{"compound": "KAmHP3O10", "space_group": "P-1, No. 2", "method": "r²SCAN", "magnetisation [T]": 0.32}
{"compound": "Co2Ni5Pt", "space_group": "Pbam", "method": "r²SCAN", "magnetisation [T]": 1.03, "spin polarisation at Fermi level [%]": -71}
{"compound": "Fe5Si", "space_group": "P-3m1, No. 164", "method": "r²SCAN", "magnetisation [T]": 2.12, "spin polarisation at Fermi level [%]": -48}
{"compound": "Cs2Mn(SeO4)2·6H2O Tutton's salt", "method": "r2SCAN+U", "magnetisation [T]": 0.15}
{"compound": "Sc3AgN", "space_group": "Pm-3m, No. 221", "method": "r²SCAN", "magnetisation [T]": 0.16, "spin polarisation at Fermi level [%]": -62}
{"compound": "Eu2MgH6", "space_group": "P-3m1, No. 164", "method": "r²SCAN", "magnetisation [T]": 1.60}
{"compound": "Co2Rh4GaAl", "space_group": "P4/mmm", "method": "r²SCAN", "magnetisation [T]": 0.67, "spin polarisation at Fermi level [%]": -49}
{"compound": "Fe2Ni3Pd4", "space_group": "C2/m, No. 12", "method": "r²SCAN", "magnetisation [T]": 0.99, "spin polarisation at Fermi level [%]": -70}
{"compound": "VMoS4", "space_group": "P-6m2, No. 187", "method": "r2SCAN+rVV10", "magnetisation [T]": 0.10, "spin polarisation at Fermi level [%]": -56}
{"compound": "YTi6Sn4", "space_group": "R-3m, No. 166", "method": "r²SCAN", "magnetisation [T]": 0.34, "spin polarisation at Fermi level [%]": -46}
{"compound": "HfFe4B2", "space_group": "P42/mnm, No. 136", "method": "r²SCAN", "magnetisation [T]": 1.29, "spin polarisation at Fermi level [%]": 12}
{"compound": "LiSrNp2O8", "space_group": "C2/m, No. 12", "method": "r²SCAN", "magnetisation [T]": 0.066, "spin polarisation at Fermi level [%]": 100}
{"compound": "CuRhAsO6", "space_group": "P-31c, No. 163", "method": "r²SCAN", "magnetisation [T]": 0.39, "spin polarisation at Fermi level [%]": -99}
{"compound": "Ba2NpTiS6", "space_group": "Fm-3m, No. 225", "method": "r2SCAN+rVV10", "magnetisation [T]": 0.14}
{"compound": "La15In4Al", "space_group": "P4/mmm", "method": "r²SCAN", "magnetisation [T]": 0.065, "spin polarisation at Fermi level [%]": 14}
{"compound": "Rb3Ag2VBr9", "space_group": "P-3m1, No. 164", "method": "r2SCAN+U+rVV10", "magnetisation [T]": 0.077, "spin polarisation at Fermi level [%]": -64}
{"compound": "FePd4Au", "space_group": "Pmmm, No. 47", "method": "r²SCAN", "magnetisation [T]": 0.55, "spin polarisation at Fermi level [%]": -49}
{"compound": "Rb3K2US6", "space_group": "C2/m, No. 12", "method": "r2SCAN+rVV10", "magnetisation [T]": 0.032, "spin polarisation at Fermi level [%]": -99}
{"compound": "Co3Ga4", "space_group": "C2/m", "method": "r²SCAN", "magnetisation [T]": 0.38, "spin polarisation at Fermi level [%]": 2}
{"compound": "La2Ni16In", "space_group": "R3m", "method": "r²SCAN", "magnetisation [T]": 0.30, "spin polarisation at Fermi level [%]": -61}
{"compound": "FeNi4Rh", "space_group": "Amm2, No. 38", "method": "r²SCAN", "magnetisation [T]": 1.16, "spin polarisation at Fermi level [%]": -63}
{"compound": "Ba3Pt2ScO9", "space_group": "P-3m1, No. 164", "method": "r²SCAN", "magnetisation [T]": 0.058, "spin polarisation at Fermi level [%]": -89}
{"compound": "Rb3Ni2PaO6", "space_group": "C2/m", "method": "r2SCAN+U", "magnetisation [T]": 0.26}
{"compound": "CaLa2Ni9", "space_group": "R3m, No. 160", "method": "r²SCAN", "magnetisation [T]": 0.12, "spin polarisation at Fermi level [%]": -36}